Al/Ta co-substituted anatase TiO₂ with 4 Al and 4 Ta on the Ti sublattice per 8 f.u., lowest-energy arrangement identified, zero stress, space group P2/c, ideal anatase cell setting with a ≤ b | DFT (LDA) (remark: the same calculation in r2SCAN+rVV10 missed its lab check) | soft-mode frequency ωs in the a direction: 302 cm⁻¹ | wavenumber of the soft transverse optical phonon polarised along b: 302 cm⁻¹ | soft-mode frequency along the c axis: 371 cm⁻¹ | ratio of the soft-mode dielectric strength to the ionic permittivity along a: 0.17 | soft-mode fraction of the ionic dielectric constant along b: 0.17 | soft-mode fraction of the ionic dielectric constant along c: 0.55